## VNbSe4 [Cmmm, No. 65], (001)-plane biaxial strain: +2%, cell clamped out of plane
LDA results
magnetic moment per atom: 0.00 μB per atom

## Cd2SeTe [P-4m2, No. 115], ε_biax = -2.4% in the (001) plane
PBE+D3(BJ) results
calculated lowest direct band-gap energy E_dir: 0.450 eV

## Al3As2Sb [I-4m2, No. 119]
AM05 results
remark: doubtful
direction-averaged optical dielectric constant: 10.55
isotropically averaged refractive index n(λ → ∞): 3.248

## Pb2ZrTiO6 [R3m], +1% biaxial strain in the (0001) plane, other dimensions held
PBE results
m_h* (harmonic average over directions): 0.734 m0
strain energy E_s: 2.551 meV per atom
average in-plane stress (tensile positive): 2.878 GPa

## W2S3Se, 2D sheet
LDA results
calculated lowest direct band-gap energy E_dir: 1.824 eV

## In4Ga3AlN8 [Pm]
PET-OMAD-S (machine-learned potential) results
V/N: 13.2 Å³/atom

## tin disulfide [I-42d, No. 122]
PBE+D3(BJ) results
formation energy from the elements: -0.44 eV/atom
measured: SnS2 (P-3m1): formation enthalpy = -0.532 eV/atom (298 K)

## InCu3O2 [P2, No. 3], ε_biax = +2.4% in the (001) plane
LDA results
strain energy E_s: 0.611 meV per atom
average in-plane stress (tensile positive): 0.324 GPa